With r²SCAN, we obtain for Bi on Si's site in TiSi2 [Fddd] (remark: not checked against measurements) a solution energy (against bulk Bi and bulk Si) of 2.44 eV.